Simulation summary

formula	symmetry	theory	result	experiment
SrRh4Ge6	P-6m2	PBEsol	calculated density 8.56 g cm⁻³; DOS at the Fermi level 0.33 per eV per atom	-
LaGaOI2	P4/nmm	rev-vdW-DF2	calculated density 5.54 g cm⁻³	-
radium gallium hydride RaGa$_2$H	P3m1, #156	r2SCAN+rVV10	calculated density 6.69 g cm⁻³; E$_{compound}$ − E$_{competing}$ phases 77 meV atom⁻¹; atomisation energy per atom 2.93 eV/atom; DOS at the Fermi level 0.06 per eV per atom	-
KIO$_3$	R$\bar{3}$, #148	r2SCAN	calculated density 3.72 g cm⁻³; atomisation energy per atom 3.08 eV/atom	KIO3 (P1): density = 3930 kg/m³ (305 K)